At the rev-vdW-DF2 level, cyclo[CH(SiH3)CHCHCHCH] adsorbed on Si-terminated Mo3Si(110) (remark: this method missed its lab check on binding energies) shows a ΔG_ads (harmonic approximation, 200 °C, 10 Pa) of -0.57 eV, a ΔG_ads (harmonic approximation, 300 °C, 10 Pa) of -0.25 eV and a ΔG_ads (harmonic approximation, 400 °C, 10 Pa) of 0.05 eV.

At the r2SCAN level, an In atom (with a share of the trapped electrons; neighbours O at 2.20, 2.20, 2.25 and 2.31 Å; nearest metal In at 2.99 Å; 1.68 Å from the defect) at an O vacancy (charge 0; the missing O was bonded to 3 In; nearest metals In at 1.7 Å, In at 2.1 Å, In at 2.1 Å, In at 3.1 Å and In at 3.6 Å) in non-crystalline In–Ga–Zn oxide with [In]:[Ga]:[Zn] = 10:1:1 (remark: not checked against measurements; a learned potential made the glass; with the core hole its sign may differ) shows an initial-state ΔBE(In 1s) vs. the In mean in the defect-free film of 0.58 eV and a change in the atom's initial-state In 1s binding energy on introducing the defect of 0.46 eV.

At the r²SCAN+rVV10 level, SiH₄ adsorbed on a β-Si₃N₄(0001) surface terminated with 6.0 NH₂ nm⁻² and 6.0 NH nm⁻² (not dissociated, surface concentration 0.67E14 cm-2) shows a d_min(Si_ads···N_surf), nonbonded of 3.26 angstrom and a largest adsorption-induced change in Si-H bond length of 0.007 angstrom.

According to a collision-limit estimate on r²SCAN-D4//PBE0-D3(BJ), the gas-phase reaction CrO2(NH2)2 → CrO2(NH2) + NH2 (remark: not checked against measurements) has a common logarithm of an upper bound on the high-pressure-limit rate constant in s⁻¹ at 200 °C of -13.0, a common logarithm of an upper bound on the high-pressure-limit rate constant in s⁻¹ at 300 °C of -7.6 and a common logarithm of an upper bound on the high-pressure-limit rate constant in s⁻¹ at 400 °C of -3.8.

At the r2SCAN level, an O atom (bonded to 3 Ga; 3.01 Å from the defect) at interstitial H (charge -1; as a hydroxyl; nearest metals Ga at 2.4 Å, Ga at 2.7 Å, Ga at 2.8 Å, Ga at 2.9 Å and Ga at 3.1 Å) in amorphous Ga2O3 (remark: not checked against measurements; a learned potential made the glass; metals trap two of the electrons, and in HSE06 such forms are almost never as stable as charge +1; without the cell's charged background, about 0.2 eV higher per unit of positive charge; with the core hole its sign may differ) shows an initial-state ΔBE(O 1s) vs. the O mean in the defect-free film of -0.17 eV and a change in the atom's initial-state O 1s binding energy on introducing the defect of -0.04 eV.

According to r²SCAN-D4//ωB97X-D3(BJ), gas-phase Ir(CO)⁺ production via e⁻ + Ir(CO)(NO) → Ir(CO)⁺ + NO + 2e⁻ (remark: not checked against measurements) has a thermochemical threshold Eth(0 K) of 11.76 eV.

At the ωB97M-V//r²SCAN+rVV10 level, 1,2,4-triazole adsorbed on α-cristobalite SiO2(101) with 2.4 OSiMe3 and 2.4 OH per nm² (not dissociated, surface concentration 0.61E14 cm-2) (remark: not checked against measurements; distant slab atoms move, so it may depend on the cell's size; one of several forms of this termination) shows an adsorption energy (negative if bound) of -0.92 eV.

According to harmonic transition-state theory on optB88-vdW//rev-vdW-DF2, the reaction AlH(CH3)2* + RuCl4* → AlH(CH3)2Cl* + RuCl3* on Al-terminated RuAl(100) (remark: the same calculation in rev-vdW-DF2 missed its lab check on barriers) has a log10 of the forward rate coefficient in s⁻¹ per surface site at 200 °C, for unit coverages of the reactants of 7.7, a log10 of the forward rate coefficient in s⁻¹ per surface site at 300 °C, for unit coverages of the reactants of 8.5 and a log10 of the forward rate coefficient in s⁻¹ per surface site at 400 °C, for unit coverages of the reactants of 9.2.

According to ωB97M-V/SMD//B3LYP-D4, the aqueous cleavage of the Si-O bond of Si(OSiH3)2F-OSiH3 (a cluster model of SiO2) by acid hydrolysis with H3O⁺ (3 further explicit waters, etchant at 1 mol/L, associative path) (remark: this method missed its lab check; probably too high, as the hydronium must stay beside the bond) has an electronic energy of the pre-reaction complex with respect to the separated reactants of -31.2 kJ mol⁻¹, an electronic energy of TS1 (Si–O bond formation) relative to the isolated reactants of -2.0 kJ mol⁻¹, an adduct-intermediate electronic energy measured from the reactants at infinite separation of -6.2 kJ mol⁻¹, an electronic energy of the second transition state (Si–O bond breaking with 2 hydrogen transfers) with respect to the isolated reactants of 39.2 kJ mol⁻¹ and an electronic energy of the post-reaction complex with respect to the separated reactants of -13.4 kJ mol⁻¹.

At the r2SCAN level, an O atom (bonded to 2 Ga and 2 Zn; to 2 Ga and 1 Zn without the defect; 3.89 Å from the defect) at interstitial H (charge -1; as H on metal; nearest metals Ga at 1.6 Å, Ga at 2.2 Å, Ga at 3.0 Å, Zn at 3.1 Å and Zn at 3.3 Å) in amorphous oxide of Ga and Zn in the atomic ratio 1:1 (remark: such values missed their lab check; a learned potential made the glass; usually not the lowest form at this charge; the sign means little, as η is near 1) shows a ¹⁷O quadrupole coupling constant (C_Q) of -1.55 MHz and a quadrupolar asymmetry of 0.90.

At the a collision-limit estimate on ωB97M(2)//PBE0-D3(BJ) level, the gas-phase reaction SnH2Br2 → SnHBr2 + H (remark: not checked against measurements) shows a common logarithm of an upper bound on the high-pressure-limit rate constant in s⁻¹ at 200 °C of -16.0, a common logarithm of an upper bound on the high-pressure-limit rate constant in s⁻¹ at 300 °C of -10.2 and a common logarithm of an upper bound on the high-pressure-limit rate constant in s⁻¹ at 400 °C of -6.2.

At the PBEsol on rescaled r²SCAN geometries level, decohesion between adjacent (311) planes in titanium monocarbide [Fm3̄m] (cut between atomic planes 0.65 Å apart, with C outermost on one side and Ti on the other, reconstructed in a cell of 5.30 × 6.12 Å at 107°) (remark: not checked against measurements; may be of another magnetic state; may depend on the slab's thickness) shows a relaxed work of separation W_sep for the lowest-energy structure found with r2SCAN (both surfaces combined) of 5.68 J m⁻².

According to a mean-field microkinetic model on rev-vdW-DF2 (worse than guessing on published processes), thermal ALD of Mo on Mo(110) from MoH2(EtCp)2, then O2 (doses: 10 Pa for 2 s then 100 Pa for 10 s, with 5 s purges) (remark: this model missed its lab check; the precursor already loosens a ligand as it lands; the model has no sink for the precursor's carbon, so any that stays limits growth; saturation is unsure, as dense layers rebuild the surface; no growth of Mo, with solid MoO2 favoured; that may be false, as this functional puts deposition too far uphill) has a net areal density of Mo atoms added per cycle at 100 °C of 0.00 atoms/nm², a net areal density of Mo atoms added per cycle at 200 °C of 0.00 atoms/nm² and a net areal density of Mo atoms added per cycle at 300 °C of 0.00 atoms/nm².

At the scalar-relativistic MP2 level, a two-atom system of uncharged C and Kr in free space (lowest potential curve found, separated-atom asymptote set to zero) (remark: not checked against measurements) shows an interatomic potential at 0.9 Å of 71.82 eV, an interatomic potential at 1 Å of 44.72 eV, an interatomic potential at 1.1 Å of 27.81 eV, an interatomic potential at 1.2 Å of 17.38 eV, an interatomic potential at 1.3 Å of 10.96 eV and an interatomic potential at 1.4 Å of 6.995 eV.

According to HSE06 on r²SCAN geometries, an O atom (bonded to 3 In and 1 Ga; to 2 In and 1 Ga without the defect; 3.25 Å from the defect) at an O vacancy (charge +2; the missing O was bonded to 2 In and 1 Ga; nearest metals In at 2.6 Å, In at 2.6 Å, Zn at 2.8 Å, In at 2.9 Å and Ga at 3.1 Å) in melt-quenched amorphous InGaZnO₄ (quench rate 270 K/ps) (remark: such values missed their lab check; a learned potential made the glass) has a ¹⁷O quadrupole coupling constant (C_Q) of 4.38 MHz.

At the r²SCAN+rVV10 level, polar orthorhombic (Pca2_1) ZrO₂, Y on 6.25% of cation sites, compensating O vacancies on 1.56% of O sites, uncompensated O vacancies on 3.12% of O sites (stress-free, one Zr₃₀Y₂O₆₁ SQS, monodomain, 1 = long axis, 3 = polarization direction with fluorite as the nonpolar reference) (remark: not checked against measurements) shows a piezo coefficient d33 of -3.8 pm/V, a piezo coefficient d31 of -0.6 pm/V, a piezo coefficient d32 of -2.9 pm/V, a piezo coefficient d15 of -1.5 pm/V, a piezo coefficient d24 of 8.9 pm/V and a clamped-film piezoelectric coefficient d33,f along c of -4.96 pm/V.

According to BEEF-vdW on rescaled rev-vdW-DF2 geometries, atomic H on the Si-terminated C54-TiSi2(111) surface (axes a < b < c, 1.5 H atoms/nm², most stable site) (remark: the same calculation in rev-vdW-DF2 missed its lab check on pure metals; the clean surface is partly reconstructed) has a ΔE_ads for ½ H₂(g) + * → H* (negative if exothermic) of -0.15 eV.

According to PBEsol, diffusion of the O vacancy along the (01-12) twin boundary in corundum Al2O3 (charge 0) (remark: not checked against measurements; not relaxed in its magnetic state) has a defect segregation energy, E_seg, from the Al₂O₃ bulk to the boundary (negative for attraction) of -0.12 eV.

According to r2SCAN, an O atom (neighbours Ga at 1.83 Å (which has 4 O), Ga at 2.02 Å (5 O), In at 2.29 Å (5 O), In at 2.49 Å (5 O); 2.78 Å from the defect) at an O vacancy holding two H (charge 0; as two H on metals; the missing O was bonded to 3 In; nearest metals In at 2.1 Å, In at 2.1 Å, In at 2.1 Å, Ga at 3.2 Å and Zn at 3.7 Å) in amorphous In-Ga-Zn oxide (In:Ga:Zn = 1:2:1) (remark: not checked against measurements; a learned potential made the glass; with the core hole its sign may differ) has an initial-state ΔBE(O 1s) vs. the O mean in the defect-free film of 0.06 eV and a change in the atom's initial-state O 1s binding energy on introducing the defect of 0.45 eV.

At the HSE06 level, the point defect In(Ti) in rutile titania (remark: a lower state may be missing; a charge may not be stable; the host's gap is unsure; not checked against measurements) shows a (+/0) defect level above the top of the valence band of 0.05 eV, a (+/0) defect level below the bottom of the conduction band of 3.35 eV, a (0/-) defect level above the top of the valence band of 0.25 eV and a (0/-) defect level below the bottom of the conduction band of 3.15 eV.

According to r²SCAN+rVV10 with PBEsol's Born charges and ε∞, rutile TiO₂ with 2 Y_Ti and 1 V_O per 8-f.u. cell (lowest-energy configuration found, (110) film under +2% biaxial strain, space group Imm2, ideal rutile axes with a ≤ b, single domain, 0 K, constant strain) (remark: this method missed its lab check; for one orientation of the dopants; undoped rutile TiO2 comes out much too soft) has an out-of-plane εr between E = −1 and +1 MV/cm of 13.9, a through-thickness polarization induced by a 1 MV/cm field (polarity with the weaker response) of 1.14 μC cm⁻² and a volumetric energy storage density (ESD) at 1 MV/cm across the film thickness in the stiffer bias polarity of 0.58 J/cm³.

At the scalar-relativistic r²SCAN level, an isolated pair of neutral Kr and W atoms (lowest electronic state found, spin-unrestricted) shows a ⟨S²⟩ value at R = 1.4 Å of 6.02, a ⟨S²⟩ value at R = 1.5 Å of 6.03, a ⟨S²⟩ value at R = 1.6 Å of 6.03, a ⟨S²⟩ value at R = 1.8 Å of 6.04, a ⟨S²⟩ value at R = 2 Å of 6.04 and a ⟨S²⟩ value at R = 2.2 Å of 12.01.

At the HISS level, an N(Si)2(Al) dangling-bond defect near the interfaces of Si₃N₄ with the polar faces of Al₀.₂₅Ga₀.₇₅N (1.1 Å into the amorphous Si3N4 from interface 1, the metal face, (0001), of Al0.25Ga0.75N against Si3N4) (remark: one site in one model; the carrier is trapped on other atoms nearby; the same calculation in HSE06 missed its lab check) shows a 0/-1 CTL relative to the Al₀.₂₅Ga₀.₇₅N VBM of 1.54 eV.

According to r2SCAN, the point defect Co(Al) in niobium trialuminide [I4/mmm] (Wyckoff position 2b (Al), D0_22 phase) has a defect relaxation volume (256-site supercell) of -1.5 Å³, a shortest defect–Nb distance of 2.72 angstrom, a QTAIM charge of the Co defect atom of -0.56 e and a local magnetic moment of the Co defect atom, positive when parallel to the cell's total moment of 1.85 μ_B.

According to r²SCAN on r²SCAN+rVV10 geometries, a surface Ni atom (bonded to 6 Al and 4 Ni, and to Zr of the adsorbate; 0.1 Å below the adsorbate-free surface's top heavy atom) beside intact adsorbed Zr(NMe2)4 on NiAl(110) (clean surface) (adsorbed at a surface density of 1.08 × 10¹⁴ per cm²) has a Bader effective charge of nickel in the ground state of -2.00 e and a Bader atomic charge q(Ni) in the core-hole final state, hole charge counted of -1.25 e.

According to LAK on r²SCAN geometries, an In atom (bonded to 6 O; to 5 O without the defect; 3.70 Å from the defect) at an O vacancy holding one H (charge +1; as H on metal; the missing O was bonded to 3 In and 1 Ga; nearest metals In at 2.1 Å, In at 2.4 Å, In at 2.5 Å, Ga at 3.2 Å and Ga at 3.4 Å) in amorphous oxide of In and Ga in the atomic ratio 3:1 (remark: such values missed their lab check, which had only other elements; a learned potential made the glass; includes a lasting rearrangement of the glass) has an indium-115 quadrupolar coupling C_Q of 235 MHz.

At the ωB97M-V//ωB97X-D3(BJ) level, the gas-phase dissociation Ru(C2H4)(CO)4⁻ → Ru(C2H4)(CO)3⁻ + CO (remark: not checked against measurements) shows a dissociation energy (T = 0 K) of 0.32 eV.

At the rev-vdW-DF2 level, AlMe2Cl adsorbate on pristine W(110) (not dissociated, surface concentration 0.88E14 cm-2) (remark: the same calculation in r2SCAN+rVV10 missed its lab check; at best metastable, as a reacted form is lower in r2SCAN+rVV10) shows an adsorption energy with respect to 1/2 (AlMe2Cl)2(g) of -1.43 eV.

According to RPBE on r²SCAN+rVV10 geometries, ferroelectric orthorhombic (Pca2_1) ZrO₂(001) sandwiched between RhAl(110) electrodes under short-circuit conditions (8 cation layers, mismatch taken up by straining the CsCl-type RhAl, abrupt interfaces, no domain walls, P = 0 taken at cubic fluorite) (remark: the same calculation in r2SCAN+rVV10 missed its lab check; includes any change in the interface's bonding) has a change in electron Schottky barrier height on polarization reversal (P away from minus toward the electrode) of -0.22 eV.

At the r²SCAN+rVV10 level, Cl adatom on clean ZrN(100) (adsorbate surface density 0.73 × 10¹⁸ m⁻²) (remark: the program warned about an electronic state) shows a closest bonding distance of adsorbate Cl to surface Zr of 2.50 angstrom.

According to r²SCAN on PBEsol geometries, Ru-site Ir at an ⟨a⟩ edge dislocation of the prismatic slip system in ruthenium metal [P6₃/mmc] (b = 1/3⟨11-20⟩, line direction [0001], slip plane (11̄00), one defect per 8.5 Å of dislocation line) (remark: this method missed its lab check in other metals) has a defect–dislocation binding energy, positive for attraction of 0.06 eV.

At the r2SCAN level, substitutional Mn on the Al site at the Σ5 (210)[001] symmetric tilt grain boundary in L1₂-ordered Al₃Sc (1 solute atom per 1.12 nm²) (remark: not checked against measurements) shows a Rice-Wang ΔW_sep per solute, no solute migration to a better surface site after cleavage (< 0 embrittling) of 1.01 eV, a ΔW_sep per unit area, no solute redistribution after cleavage of 0.14 J m⁻² and an as-cleaved fracture-surface segregation energy relative to substitutional solute in bulk Al₃Sc (negative = attractive) of 0.43 eV.